Simulation summary

Q: What does r2SCAN give for LaNiGe2 (Cmcm)?
A: The nearest neighbours (Ni–Ge) is 2.36 Å and the nearest neighbours (La–Ge) is 3.19 Å.

Q: What does r2SCAN+rVV10 give for LiPbLaCl6 (P-31c)?
A: The formation energy is -2.15 eV per atom.

Task: estimate the r2SCAN+rVV10 result for In6SnCl8 (R-3).
Answer: formation energy -1.00 eV per atom

Q: What does r2SCAN+U give for Cs3PuO4(OH)2·H2O (P21/c)?
A: The sizes of spin moments (with spin-orbit coupling, Pu) is 0.94 μB and the net spin moment (with spin-orbit coupling) is 0.96 μB per formula unit.

Task: estimate the r2SCAN+rVV10 shifted to the HSE06 gap result for PbGe3Br8 (R-3m).
Answer: onset of direct absorption at 1 per μm 3.22 eV, computed onset above band gap 0.26 eV, onset of direct absorption at 10 per μm 3.84 eV, direct absorption at 589 nm 0.00 per μm and efficiency of an ideal solar cell 0.5 μm thick by direct absorption 3.0 %

Task: estimate the r2SCAN result for PdPt12Zn3 (P4/mmm).
Answer: interband ε2 (0.5 eV) 123, interband ε2 (0.75 eV) 96, interband ε2 (1 eV) 69, interband ε2 (1.25 eV) 42, interband ε2 (1.5 eV) 33 and interband ε2 (2 eV) 21

Task: estimate the r2SCAN+rVV10 result for KNiPuSe3 (P21/m).
Answer: sizes of spin moments (with spin-orbit coupling, Ni) 1.12 μB, sizes of spin moments (with spin-orbit coupling, Pu) 4.29 μB and sizes of spin moments (with spin-orbit coupling, Se) 0.13 μB

Task: estimate the r2SCAN+rVV10 result for AgTe2Se (I4/mmm).
Answer: formation energy -0.04 eV per atom

Q: What does r2SCAN give for Ta6Mo5Si (Immm)?
A: The mean Bader charge (Ta) is 0.64 e, the mean Bader charge (Mo) is -0.56 e and the mean Bader charge (Si) is -1.05 e.

Q: What does r2SCAN+rVV10 give for TcBr4 (P2/c)?
A: The energy above hull is 0.0 meV/atom, the cohesive energy is 3.08 eV/atom and the density is 4.82 g/cm³.

Q: What does r2SCAN give for monazite-type TbPO4?
A: The electron mass (at 9° from the normal to the bc plane) is 0.71 m_e, the electron mass (at 9° from c) is 2.7 m_e and the electron mass (along b) is 3.3 m_e.

Task: estimate the HSE06 result for ZnIBr (Ima2).
Answer: computed least direct gap 4.52 eV, computed band gap with spin-orbit coupling 4.24 eV and computed least direct gap with spin-orbit coupling 4.24 eV

Task: estimate the r2SCAN result for Zr2Pt3CuSi4 (P-4m2).
Answer: states at Fermi level with spin-orbit coupling 0.29 per eV per atom and cohesive energy with spin-orbit coupling 5.80 eV/atom

Task: estimate the r2SCAN result for Zr4CuGe (I422).
Answer: states at the Fermi level per eV per atom of its element (Zr 4d) 1.43, states at the Fermi level per eV per atom of its element (Cu 3d) 0.24, states at the Fermi level per eV per atom of its element (Ge 4s) 0.011 and states at the Fermi level per eV per atom of its element (Ge 4p) 0.29

Q: What does r2SCAN give for YCoRh2Ga4 (R-3m)?
A: The log moment slope with log volume is 3.39 and the hydrostatic bulk modulus is 118 GPa.

Q: What does r2SCAN give for Ca2MgPtO6 (C2/m)?
A: The states at Fermi level with spin-orbit coupling is 0.37 per eV per atom and the cohesive energy with spin-orbit coupling is 4.92 eV/atom.